r²SCAN predicts that Mg2Sn2Sb3N (C2, no. 5) has a calculated bandgap energy of 0.1 eV.